First-principles data

| Crystal | Symmetry | Method | Result |
|---|---|---|---|
| AlFeBi2O6 | #12 | PET-OMat-S (machine-learned potential) | softest optical mode frequency at q = 0 (negative if unstable) -188.9 cm-1 |
| ZnMgSe2 | #160 | LDA | softest optical mode frequency at q = 0 (negative if unstable) 50.24 cm-1; average ε∞ 6.058 |